Simulation summary

2×1-reconstructed Si(001), otherwise H-terminated, reaction GeCl4(g) → GeCl3* + Cl* (dissociative adsorption) at neighbouring atoms of two dimers in one row (bare Si and bare Si), cell cross-section 2.36 nm² parallel to the surface by transition-state theory on r²SCAN+rVV10 (remark: this method missed its lab check on barriers; a lower path may exist) -> log10 of the rate coefficient in s⁻¹ for crossing the barrier out of the adsorbed state at 800 °C 11.7, log10 of the rate coefficient in s⁻¹ for crossing the barrier out of the adsorbed state at 1000 °C 11.8
uncharged aqueous species [Mn(H$_3$SiO$_4$)(OH)(H$_2$O)$_4$], octahedral, sextet, ligand bound by 1 O, protonated at O ×3; ligand, in any protonation state: silicate by ωB97M-V/SMD//B3LYP-D4 with 12 explicit outer waters -> total outer-water charge (IAO) 0.04 e